Computed values

Within HSE06 on r2SCAN geometries, an O atom (bonded to 3 In and 1 Ga at 1.91 to 2.33 Å) in amorphous indium gallium oxide with an atomic In:Ga ratio of 3:1 (defect-free, quenched sample 2) (remark: such values missed their lab check; a learned potential made the glass; the sign means little, as η is near 1) is found to have a quadrupole coupling C_Q of ¹⁷O of 1.93 MHz.